Calculated properties

sodium copper bromide (NaCu₂Br₃) (Cmcm) by r2SCAN -> calculated density 4.141 g/cc, nearest-neighbor distance averaged over all atoms 2.601 Å, length of lattice vector a 9.569 Å, b lattice parameter 13.04 Å, c 5.009 Å, average distance from the Na site to its 8 nearest neighbors 3.272 Å
ordered Cd₀.₇₅Hg₀.₂₅S (P-43m) by PET-OMAD-S (machine-learned potential) -> aggregate compressional wave velocity VP 3.835 km s⁻¹, isotropic aggregate VS 1.724 km s⁻¹, Debye temperature derived from elastic moduli 198.4 K
Mg₃PSb (P3m1) by PBEsol -> lowest zone-centre optic mode frequency (negative when imaginary) 108.7 cm^-1
W2SeTe3, sheet by HSE06@PBE (remark: doubtful) -> conduction band minimum below the vacuum level 3.1 eV